Simulation summary

PtPd2Al [I4/mcm]; EAM (force field) (remark: doubtful); lowest Γ-point phonon frequency excluding acoustic modes (imaginary reported as negative): 108.8 cm-1
MnCo8 [I4/mmm]; PET-OMat-S (machine-learned potential); lowest Γ-point phonon frequency excluding acoustic modes (imaginary reported as negative): 146.8 cm-1
Ag2NaCl3 [I4/mmm]; GGA-PBEsol; lowest Γ-point phonon frequency excluding acoustic modes (imaginary reported as negative): 31.41 cm-1
Sc4GaC2Sb [P-6m2]; GGA-PBEsol; lowest Γ-point phonon frequency excluding acoustic modes (imaginary reported as negative): 69.28 cm-1